Relaxed structures from a DFT study of V on W's site at the 1/2⟨111⟩ screw dislocation in W (Im-3m)

They can include metastable forms and reference structures, such as a clean host or a free molecule. Learned potentials proposed many of the starting structures, and made any amorphous part.

The defect in the dipole's cell (VW692), relaxed in PBEsol with the first 510 atoms held:
693
Lattice="27.0911 -24.573 1.3645 27.0911 24.573 -1.3645 0 0 8.1959" pbc="T T T"
W 27.739 21.22 -1.048
W 38.057 12.286 -0.622
W 34.188 10.056 -0.444
W 34.188 14.516 -0.444
W 18.73 5.598 -0.292
W 22.596 7.825 -0.271
W 30.321 7.82 -0.297
W 26.46 10.053 -0.285
W 22.595 12.285 -0.315
W 30.324 12.285 -0.341
W 26.46 14.517 -0.285
W 30.321 16.75 -0.297
W 30.312 3.35 -0.165
W 26.457 5.587 -0.202
W 26.457 18.983 -0.201
W 30.312 21.222 -0.164
W 18.73 1.13 -0.056
W 9.648 3.382 -0.082
W 22.593 3.359 -0.137
W 44.512 5.593 -0.102
W 26.447 1.117 -0.048
W 26.448 23.455 -0.047
W 9.663 7.834 0.073
W 18.719 -3.354 0.215
W 14.889 -1.138 0.218
W 40.638 7.83 0.151
W 13.558 5.616 0.33
W 4.501 -1.111 0.377
W 50.966 -1.122 0.412
W 36.764 5.599 0.416
W 36.767 10.057 0.356
W 36.767 14.515 0.355
W 14.84 -5.6 0.491
W 8.349 1.134 0.536
W 17.436 7.83 0.506
W 32.897 7.823 0.546
W 32.9 12.285 0.502
W 32.897 16.749 0.546
W 4.494 3.365 0.618
W 21.306 10.056 0.584
W 29.036 10.053 0.603
W 25.172 12.285 0.616
W 29.035 14.518 0.603
W 13.577 1.143 0.677
W 17.444 3.369 0.681
W 32.885 3.353 0.693
W 21.307 5.595 0.679
W 29.031 5.586 0.688
W 47.09 5.589 0.723
W 25.172 7.822 0.658
W 25.172 16.748 0.659
W 29.031 18.985 0.689
W 10.966 -7.831 0.756
W 10.956 -3.378 0.835
W 25.167 3.355 0.781
W 25.166 21.217 0.783
W 21.302 1.125 0.865
W 29.02 1.113 0.852
W 8.365 5.604 0.854
W 43.219 7.826 0.924
W 7.092 -5.594 1.009
W 29.011 -3.359 1.044
W 17.446 -1.116 1.026
W 25.157 -1.118 0.955
W 25.147 -18.984 1.107
W 25.147 -5.588 1.108
W 21.292 -3.351 1.072
W 12.257 3.415 1.137
W 39.347 5.603 1.138
W 12.257 7.837 1.137
W 39.348 10.059 1.138
W 32.874 -18.973 1.198
W 21.283 -16.751 1.203
W 29.008 -16.746 1.177
W 25.144 -14.517 1.191
W 21.28 -12.286 1.248
W 29.009 -12.286 1.222
W 25.144 -10.054 1.192
W 21.283 -7.821 1.204
W 29.009 -7.825 1.177
W 7.067 -1.116 1.246
W 32.879 -14.514 1.3
W 17.422 -5.593 1.263
W 35.477 12.286 1.317
W 17.416 -14.516 1.35
W 17.416 -10.056 1.35
W 13.556 -3.378 1.437
W 3.211 1.126 1.408
W 49.675 1.114 1.422
W 16.149 5.603 1.419
W 35.477 7.826 1.351
W 35.476 16.746 1.351
W 13.547 -12.287 1.528
W 13.547 -7.831 1.515
W 20.017 7.828 1.501
W 23.884 10.054 1.53
W 31.611 10.053 1.461
W 27.748 12.285 1.518
W 23.884 14.516 1.531
W 31.611 14.518 1.461
W 10.935 1.141 1.594
W 7.069 3.37 1.591
W 23.882 5.591 1.617
W 31.605 5.588 1.551
W 27.747 7.82 1.56
W 27.747 16.75 1.561
W 31.605 18.983 1.552
W 16.163 1.133 1.737
W 31.592 1.111 1.744
W 20.019 3.365 1.655
W 27.739 3.351 1.683
W 27.739 21.22 1.684
W 9.673 -5.6 1.781
W 23.876 1.121 1.778
W 27.728 -23.452 1.859
W 20.012 -1.111 1.896
W 27.729 -1.121 1.861
W 10.956 5.617 1.943
W 41.931 5.599 1.859
W 41.928 10.058 1.919
W 23.865 -21.221 1.955
W 27.721 -18.98 2.021
W 27.722 -5.591 2.021
W 23.865 -3.352 1.955
W 23.857 -16.751 2.078
W 31.587 -16.744 2.137
W 27.72 -14.516 2.108
W 23.856 -12.286 2.12
W 27.72 -10.055 2.108
W 23.857 -7.821 2.079
W 19.999 -5.588 2.088
W 5.793 -3.355 2.058
W 16.145 -3.365 2.138
W 9.624 -1.138 2.056
W 38.057 7.83 2.124
W 38.057 12.286 2.11
W 19.993 -14.518 2.177
W 31.589 -12.286 2.185
W 19.993 -10.054 2.177
W 1.929 -1.114 2.218
W 14.85 7.834 2.201
W 16.127 -12.286 2.321
W 16.128 -7.826 2.288
W 5.783 1.13 2.329
W 52.247 1.117 2.321
W 34.188 10.056 2.288
W 34.188 14.516 2.288
W 14.865 3.382 2.354
W 48.383 3.351 2.439
W 18.73 5.598 2.44
W 34.182 5.592 2.377
W 30.321 7.82 2.435
W 26.46 10.053 2.447
W 22.595 12.285 2.417
W 30.324 12.285 2.391
W 26.46 14.517 2.447
W 30.321 16.75 2.435
W 12.256 -10.059 2.502
W 12.257 -5.603 2.502
W 12.258 -1.144 2.499
W 26.457 5.587 2.53
W 22.596 7.825 2.461
W 26.457 18.983 2.531
W 9.648 3.382 2.65
W 22.593 3.359 2.595
W 30.312 3.35 2.567
W 44.512 5.593 2.63
W 30.312 21.222 2.568
W 18.73 1.13 2.676
W 26.447 1.117 2.684
W 26.448 23.455 2.685
W 22.584 -1.114 2.787
W 30.302 -1.126 2.774
W 9.663 7.834 2.805
W 26.437 -21.217 2.856
W 8.368 -3.366 2.867
W 18.719 -3.354 2.947
W 26.438 -3.355 2.857
W 40.638 7.83 2.883
W 22.573 -18.986 2.95
W 30.297 -18.976 2.959
W 26.432 -16.749 2.979
W 22.568 -14.518 3.035
W 26.432 -12.285 3.023
W 22.568 -10.053 3.035
W 26.432 -7.823 2.98
W 22.573 -5.587 2.95
W 14.889 -1.138 2.95
W 18.707 -16.75 3.093
W 34.168 -16.743 3.132
W 30.298 -14.515 3.054
W 18.704 -12.286 3.137
W 30.298 -10.057 3.055
W 18.707 -7.823 3.093
W 4.501 -1.111 3.109
W 50.966 -1.122 3.144
W 13.558 5.616 3.062
W 36.764 5.599 3.148
W 36.767 10.057 3.088
W 36.767 14.515 3.087
W 14.84 -5.6 3.223
W 17.436 7.83 3.238
W 32.9 12.285 3.234
W 14.837 -10.058 3.283
W 8.349 1.134 3.268
W 32.897 7.823 3.278
W 21.306 10.056 3.316
W 29.036 10.053 3.335
W 25.172 12.285 3.348
W 29.035 14.518 3.335
W 32.897 16.749 3.278
W 13.577 1.143 3.409
W 4.494 3.365 3.35
W 17.444 3.369 3.413
W 32.885 3.353 3.425
W 21.307 5.595 3.411
W 29.031 5.586 3.42
W 25.172 7.822 3.39
W 25.172 16.748 3.391
W 29.031 18.985 3.421
W 10.966 -7.831 3.488
W 25.167 3.355 3.513
W 47.09 5.589 3.455
W 25.166 21.217 3.515
W 10.956 -3.378 3.567
W 21.302 1.125 3.597
W 29.02 1.113 3.584
W 8.365 5.604 3.586
W 7.092 -5.594 3.741
W 25.157 -1.118 3.687
W 43.219 7.826 3.656
W 29.011 -21.213 3.774
W 25.147 -18.984 3.839
W 25.147 -5.588 3.84
W 21.292 -3.351 3.804
W 29.011 -3.359 3.776
W 17.446 -1.116 3.758
W 32.874 -18.973 3.93
W 21.283 -16.751 3.935
W 29.008 -16.746 3.909
W 25.144 -14.517 3.923
W 25.144 -10.054 3.924
W 21.283 -7.821 3.936
W 29.009 -7.825 3.909
W 12.257 3.415 3.869
W 39.347 5.603 3.87
W 12.257 7.837 3.869
W 39.348 10.059 3.87
W 32.879 -14.514 4.032
W 21.28 -12.286 3.98
W 29.009 -12.286 3.954
W 17.422 -5.593 3.995
W 7.067 -1.116 3.978
W 35.477 12.286 4.049
W 17.416 -14.516 4.082
W 17.416 -10.056 4.082
W 3.211 1.126 4.14
W 35.477 7.826 4.083
W 35.476 16.746 4.083
W 13.547 -7.831 4.247
W 13.556 -3.378 4.169
W 49.675 1.114 4.154
W 16.149 5.603 4.151
W 20.017 7.828 4.233
W 31.611 10.053 4.193
W 31.611 14.518 4.193
W 13.547 -12.287 4.26
W 10.935 1.141 4.326
W 7.069 3.37 4.323
W 23.882 5.591 4.349
W 31.605 5.588 4.283
W 27.747 7.82 4.292
W 23.884 10.054 4.262
W 27.748 12.285 4.25
W 23.884 14.516 4.263
W 27.747 16.75 4.293
W 31.605 18.983 4.283
W 20.019 3.365 4.387
W 27.739 3.351 4.415
W 27.739 21.22 4.416
W 9.673 -5.6 4.513
W 16.163 1.133 4.469
W 23.876 1.121 4.51
W 31.592 1.111 4.475
W 27.728 -23.452 4.591
W 20.012 -1.111 4.628
W 27.729 -1.121 4.593
W 41.931 5.599 4.591
W 23.865 -21.221 4.687
W 23.865 -3.352 4.687
W 10.956 5.617 4.675
W 41.928 10.058 4.651
W 27.721 -18.98 4.753
W 23.857 -16.751 4.81
W 27.72 -14.516 4.84
W 27.72 -10.055 4.84
W 23.857 -7.821 4.811
W 19.999 -5.588 4.82
W 27.722 -5.591 4.753
W 5.793 -3.355 4.79
W 9.624 -1.138 4.788
W 38.057 12.286 4.842
W 31.587 -16.744 4.869
W 19.993 -14.518 4.909
W 23.856 -12.286 4.852
W 31.589 -12.286 4.917
W 19.993 -10.054 4.909
W 16.145 -3.365 4.87
W 14.85 7.834 4.933
W 38.057 7.83 4.856
W 16.128 -7.827 5.02
W 1.929 -1.114 4.95
W 34.188 10.056 5.02
W 34.188 14.516 5.02
W 16.127 -12.286 5.053
W 5.783 1.13 5.061
W 52.247 1.117 5.053
W 14.865 3.382 5.086
W 34.182 5.592 5.109
W 22.595 12.285 5.149
W 30.324 12.285 5.123
W 12.256 -10.059 5.234
W 12.257 -5.603 5.234
W 12.258 -1.144 5.231
W 48.383 3.351 5.171
W 18.73 5.598 5.172
W 22.596 7.825 5.193
W 30.321 7.82 5.167
W 26.46 10.053 5.179
W 26.46 14.517 5.179
W 30.321 16.75 5.167
W 22.593 3.359 5.327
W 30.312 3.35 5.299
W 26.457 5.587 5.262
W 26.457 18.983 5.263
W 30.312 21.222 5.3
W 18.73 1.13 5.408
W 26.447 1.117 5.416
W 9.648 3.382 5.382
W 44.512 5.593 5.362
W 26.448 23.455 5.417
W 22.584 -1.114 5.519
W 30.302 -1.126 5.506
W 9.663 7.834 5.537
W 26.437 -21.217 5.588
W 8.368 -3.366 5.599
W 26.438 -3.355 5.589
W 40.638 7.83 5.615
W 22.573 -18.986 5.682
W 30.297 -18.976 5.691
W 26.432 -16.749 5.711
W 26.432 -7.823 5.712
W 22.573 -5.587 5.682
W 18.719 -3.354 5.679
W 14.889 -1.138 5.682
W 18.707 -16.75 5.825
W 22.568 -14.518 5.767
W 30.298 -14.515 5.786
W 26.432 -12.285 5.755
W 22.568 -10.053 5.767
W 30.298 -10.057 5.786
W 18.707 -7.823 5.825
W 4.501 -1.111 5.841
W 13.558 5.616 5.794
W 36.767 10.057 5.819
W 36.767 14.515 5.819
W 34.168 -16.743 5.864
W 18.704 -12.286 5.869
W 50.966 -1.122 5.876
W 36.764 5.599 5.88
W 14.837 -10.058 6.015
W 14.84 -5.6 5.955
W 8.349 1.134 6
W 17.436 7.83 5.97
W 32.897 7.823 6.01
W 21.306 10.056 6.048
W 32.9 12.285 5.966
W 32.897 16.749 6.01
W 13.577 1.143 6.141
W 4.494 3.365 6.082
W 17.444 3.369 6.145
W 21.307 5.595 6.143
W 25.172 7.822 6.122
W 29.036 10.053 6.067
W 25.172 12.285 6.08
W 29.035 14.518 6.067
W 25.172 16.748 6.123
W 10.966 -7.831 6.22
W 25.167 3.355 6.245
W 32.885 3.353 6.157
W 29.031 5.586 6.152
W 47.09 5.589 6.187
W 29.031 18.985 6.153
W 25.166 21.217 6.247
W 10.956 -3.378 6.299
W 21.302 1.125 6.329
W 29.02 1.113 6.316
W 8.365 5.604 6.318
W 25.157 -1.118 6.419
W 43.219 7.826 6.388
W 29.011 -21.213 6.506
W 7.092 -5.594 6.473
W 21.292 -3.351 6.536
W 29.011 -3.359 6.508
W 17.446 -1.116 6.49
W 25.147 -18.984 6.571
W 29.008 -16.746 6.641
W 29.009 -7.825 6.641
W 25.147 -5.588 6.572
W 12.257 3.415 6.601
W 39.347 5.603 6.602
W 12.257 7.837 6.601
W 39.348 10.059 6.602
W 32.874 -18.973 6.662
W 21.283 -16.751 6.667
W 25.144 -14.517 6.655
W 21.28 -12.286 6.712
W 29.009 -12.286 6.686
W 25.144 -10.054 6.655
W 21.283 -7.821 6.668
W 17.422 -5.593 6.727
W 7.067 -1.116 6.71
W 17.416 -14.516 6.814
W 32.879 -14.514 6.764
W 17.416 -10.056 6.814
W 35.477 7.826 6.815
W 35.477 12.286 6.781
W 35.476 16.746 6.815
W 13.556 -3.378 6.901
W 3.211 1.126 6.872
W 49.675 1.114 6.886
W 16.149 5.603 6.883
W 31.611 10.053 6.925
W 31.611 14.518 6.926
W 13.547 -12.287 6.992
W 13.547 -7.831 6.979
W 31.605 5.588 7.015
W 20.017 7.828 6.965
W 27.747 7.82 7.024
W 23.884 10.054 6.994
W 27.748 12.285 6.982
W 23.884 14.516 6.995
W 27.747 16.75 7.025
W 31.605 18.983 7.016
W 10.935 1.141 7.058
W 7.069 3.37 7.055
W 20.019 3.365 7.119
W 27.739 3.351 7.147
W 23.882 5.591 7.081
W 9.673 -5.6 7.245
W 16.163 1.133 7.201
W 23.876 1.121 7.242
W 31.592 1.111 7.208
W 27.728 -23.452 7.323
W 27.729 -1.121 7.325
W 41.931 5.599 7.323
W 23.865 -21.221 7.419
W 23.865 -3.352 7.419
W 20.012 -1.111 7.36
W 10.956 5.617 7.407
W 41.928 10.058 7.383
W 27.721 -18.98 7.485
W 23.857 -16.751 7.542
W 23.857 -7.821 7.543
W 27.722 -5.591 7.485
W 5.793 -3.355 7.522
W 9.624 -1.138 7.52
W 31.587 -16.744 7.601
W 19.993 -14.518 7.641
W 27.72 -14.516 7.572
W 23.856 -12.286 7.584
W 31.589 -12.286 7.649
W 19.993 -10.054 7.641
W 27.72 -10.055 7.572
W 19.999 -5.588 7.552
W 16.145 -3.365 7.602
W 38.057 7.83 7.588
W 1.929 -1.114 7.682
W 14.85 7.834 7.665
W 16.127 -12.286 7.785
W 16.128 -7.827 7.752
W 5.783 1.13 7.793
W 52.247 1.117 7.785
W 14.865 3.382 7.819
W 34.182 5.592 7.841
W 48.383 3.351 7.903
W 12.256 -10.059 7.966
W 12.257 -5.603 7.966
W 12.258 -1.144 7.963
W 30.302 -1.126 8.238
W 26.437 -21.217 8.32
W 8.368 -3.366 8.331
W 26.438 -3.355 8.321
W 22.584 -1.114 8.251
W 22.573 -18.986 8.414
W 30.297 -18.976 8.423
W 26.432 -16.749 8.443
W 26.432 -7.823 8.444
W 22.573 -5.587 8.414
W 22.568 -14.518 8.499
W 30.298 -14.515 8.518
W 26.432 -12.285 8.487
W 22.568 -10.053 8.499
W 30.298 -10.057 8.519
W 18.707 -16.75 8.557
W 34.168 -16.743 8.596
W 18.704 -12.286 8.601
W 18.707 -7.823 8.557
W 14.837 -10.058 8.748
W 29.011 -21.213 9.238
W 14.845 12.289 -0.56
W 18.725 10.059 -0.393
W 18.724 14.515 -0.392
W 22.595 16.746 -0.269
W 40.648 3.376 0.073
W 34.163 -3.371 0.226
W 38.036 -1.159 0.232
W 47.107 -3.367 0.291
W 13.552 10.063 0.293
W 43.253 -1.138 0.375
W 47.102 1.11 0.532
W 17.431 12.288 0.462
W 38.057 -10.053 0.61
W 38.059 -5.618 0.57
W 21.305 14.515 0.586
W 36.719 1.133 0.688
W 21.306 18.976 0.681
W 41.937 -7.825 0.833
W 43.236 3.364 0.774
W 41.955 -3.39 0.989
W 32.876 -1.131 0.963
W 45.816 -5.601 1.074
W 39.347 1.139 1.139
W 32.875 -5.599 1.199
W 49.683 -3.361 1.23
W 32.88 -10.058 1.301
W 36.744 -3.386 1.282
W 45.82 -1.132 1.312
W 16.14 10.061 1.328
W 16.139 14.516 1.331
W 36.757 -7.831 1.435
W 36.76 -12.284 1.466
W 35.46 3.363 1.501
W 20.014 12.286 1.455
W 20.015 16.744 1.503
W 41.98 1.136 1.586
W 45.81 3.353 1.582
W 23.882 18.98 1.619
W 40.644 -10.057 1.657
W 40.649 -5.617 1.684
W 44.524 -7.83 1.873
W 35.444 -1.136 1.902
W 31.586 -3.365 1.984
W 40.671 -1.144 2.048
W 31.588 -7.828 2.138
W 44.533 -3.371 2.051
W 35.459 -5.603 2.218
W 48.392 -1.127 2.232
W 38.048 3.377 2.202
W 14.845 12.289 2.173
W 35.464 -14.512 2.311
W 35.466 -10.059 2.31
W 18.725 10.059 2.339
W 18.723 14.515 2.34
W 44.536 1.114 2.396
W 39.348 -12.284 2.501
W 39.349 -7.834 2.498
W 39.349 -3.419 2.498
W 22.595 16.746 2.463
W 34.16 1.114 2.612
W 43.237 -5.604 2.787
W 40.648 3.376 2.805
W 30.298 -5.595 2.96
W 34.163 -3.371 2.958
W 47.108 -3.367 3.022
W 38.029 -1.146 2.961
W 13.552 10.063 3.025
W 34.17 -7.83 3.133
W 43.254 -1.136 3.108
W 34.173 -12.286 3.178
W 17.431 12.288 3.194
W 38.053 -14.511 3.345
W 38.053 -10.059 3.343
W 38.05 -5.616 3.308
W 47.102 1.11 3.264
W 21.305 14.515 3.317
W 36.717 1.136 3.42
W 21.306 18.976 3.413
W 43.236 3.364 3.506
W 41.94 -7.83 3.57
W 41.954 -3.386 3.725
W 32.875 -1.131 3.695
W 45.818 -5.601 3.807
W 32.876 -5.599 3.93
W 39.347 1.142 3.872
W 32.88 -10.058 4.032
W 36.742 -3.383 4.015
W 49.683 -3.36 3.962
W 45.819 -1.133 4.045
W 16.14 10.061 4.06
W 16.137 14.521 4.064
W 36.759 -12.285 4.198
W 36.756 -7.833 4.168
W 35.459 3.364 4.233
W 20.014 12.286 4.187
W 20.016 16.744 4.235
W 41.98 1.134 4.319
W 45.81 3.353 4.315
W 40.643 -10.057 4.39
W 40.649 -5.617 4.441
W 23.882 18.98 4.351
W 44.524 -7.828 4.605
W 35.442 -1.135 4.634
W 31.586 -3.365 4.716
W 44.532 -3.374 4.783
W 40.67 -1.145 4.781
W 31.588 -7.828 4.87
W 38.048 3.377 4.934
W 14.845 12.291 4.905
W 35.464 -14.512 5.043
W 35.465 -10.059 5.042
W 35.46 -5.603 4.951
W 48.392 -1.127 4.964
W 44.535 1.112 5.128
W 18.725 10.059 5.071
W 18.723 14.516 5.072
W 39.348 -12.284 5.233
W 39.351 -7.83 5.235
W 39.352 -3.424 5.238
W 22.595 16.746 5.195
W 34.159 1.114 5.345
W 43.227 -5.604 5.525
W 40.648 3.376 5.537
W 30.298 -5.595 5.692
W 34.163 -3.371 5.69
W 38.028 -1.148 5.694
W 47.108 -3.367 5.755
W 43.248 -1.147 5.839
W 13.552 10.063 5.757
W 34.173 -12.286 5.91
W 34.17 -7.83 5.865
W 17.431 12.289 5.925
W 38.058 -5.617 6.043
W 47.102 1.11 5.996
W 21.305 14.515 6.049
W 38.053 -14.511 6.078
W 38.054 -10.058 6.076
W 21.305 18.976 6.145
W 36.717 1.136 6.152
W 43.236 3.363 6.238
W 41.93 -7.814 6.306
W 32.876 -1.131 6.427
W 45.818 -5.601 6.539
W 41.942 -3.41 6.458
W 39.347 1.139 6.605
W 32.876 -5.599 6.662
W 36.743 -3.387 6.748
W 49.683 -3.361 6.694
W 32.88 -10.058 6.765
W 45.817 -1.134 6.776
W 16.14 10.061 6.792
W 16.139 14.517 6.794
W 36.76 -12.284 6.931
W 36.758 -7.831 6.9
W 20.014 12.286 6.919
W 41.979 1.132 7.05
W 35.46 3.364 6.965
W 45.81 3.353 7.046
W 20.015 16.744 6.967
W 40.643 -10.054 7.122
W 23.882 18.98 7.083
V 40.65 -5.616 7.161
W 44.523 -7.828 7.337
W 31.586 -3.365 7.448
W 35.445 -1.136 7.366
W 44.531 -3.374 7.514
W 40.668 -1.151 7.51
W 31.588 -7.828 7.602
W 35.458 -5.604 7.683
W 48.391 -1.127 7.696
W 38.048 3.376 7.666
W 35.464 -14.512 7.775
W 35.466 -10.058 7.774
W 44.535 1.113 7.859
W 39.348 -12.282 7.965
W 39.36 -7.817 7.958
W 39.363 -3.445 7.958
W 34.16 1.114 8.077
W 43.227 -5.605 8.248
W 30.298 -5.595 8.423
W 34.173 -12.285 8.642
W 34.17 -7.83 8.596
W 38.053 -14.51 8.809
